a free-standing (101) film of 4 cation layers cut from polar orthorhombic (Pca21) HfO2 (polar axis c, bare) was studied in PBEsol on r²SCAN+rVV10 geometries (remark: not checked against measurements; includes the effect of the field from its faces' net charge), where its surface excess energy per unit area relative to the parent crystal, averaged over both sides equals 1.808 J m-2 and its E − E(bulk monoclinic P21/c) equals 1086.7 meV per cation. dissociative electron ionisation of an isolated SF₃Br molecule giving neutral SF₃, Br⁺ and 2 outgoing electrons was studied in PBE0-D3(BJ)//ωB97X-D3(BJ) (remark: not checked against measurements), where its thermochemical onset at 0 K equals 13.54 eV. Within rev-vdW-DF2, B-covered Co(0001) surface (atomic B adlayer) (slab cell with a surface area of 0.85 nm²) (remark: not checked against measurements; the surface itself rearranges) is found to have an average formation energy per adsorbed species at 23.5 per square nanometre, relative to BH₃ and H₂ in the gas phase of -1.14 eV. CHC* on the Mo/N-terminated β-Mo₂N(001) surface was studied in optB88-vdW//rev-vdW-DF2 (remark: the same calculation in rev-vdW-DF2 missed its lab check), where its ΔE_form (ref. CH₄(g) and H₂(g)) equals 2.12 eV. the reaction Al(acac)(CH3)* → Al(acac)* + CH3* on Al/Co-terminated CoAl(110) (acac: acetylacetonate) was studied in optB88-vdW//rev-vdW-DF2 (remark: the same calculation in rev-vdW-DF2 missed its lab check; the program warned about an electronic state), where its activation barrier relative to the adsorbed reactant equals 0.54 eV. Within rev-vdW-DF2//r²SCAN+rVV10, the reaction H* + H* → H2(g) (recombinative desorption) at neighbouring atoms of two dimers in one row (Si-H and Si-H) on 2×1 H/Si(001) surface with one Ga atom dimerized with the first atom (no hydrogen adsorbed on gallium, 2.36 nm^2 supercell) (remark: r2SCAN+rVV10 missed its lab check on barriers) is found to have an activation energy of 2.03 eV, an E_b,rev referenced to the adsorbed products of -0.08 eV and an overall energy barrier including desorption (largest rise from any state to a later one) of 2.19 eV. A Ga atom (neighbours O at 1.80, 1.86 and 1.88 Å; H at 1.65 Å; nearest metal Zn at 2.99 Å; 1.65 Å from the defect) at an O vacancy holding one H (charge +1; as H on metal; the missing O was bonded to 2 Ga and 1 Zn; nearest metals Ga at 1.7 Å, Ga at 1.8 Å, Zn at 3.4 Å, Ga at 3.9 Å and In at 3.9 Å) in underdense amorphous InGaZnO₄ of density 5.24 g/cm³ was studied in r²SCAN (remark: such values missed their lab check; a learned potential made the glass), where its ⁷¹Ga NMR quadrupolar coupling parameter C_Q equals 13.9 MHz and its asymmetry η_Q of the quadrupole coupling tensor equals 0.72. Tricarbonyl(trimethylenemethane)ruthenium adsorbed on a full inhibitor layer of HCOOH (bound by HCOOH → CHO2* + ½ H2; 5.6 per nm²), less one molecule per cell, on clean (100)-oriented TiN surface (in-plane cell area 1.78 nm²) was studied in r²SCAN+rVV10 (remark: not checked against measurements), where its non-dissociative adsorption energy (negative if bound) equals -1.04 eV.